Calculated properties

- silver bismuth oxide Ag₂BiO₃ (Pnn2, orthorhombic): r²SCAN incompressibility 109 GPa
- Ga3SiCN3 (P3m1): an optimally tuned hybrid with spin-orbit coupling calculated band gap E_g 3.8 eV
- Ca2La2In2N (I4/mmm): HSE density ρ 4.74 g/cm³, signed distance to the hull of all other phases (positive above) 190 meV/atom
- yavapaiite-type BaSn(PO₄)₂(112̄) surface: r²SCAN+rVV10 E_surf 0.9 J/m²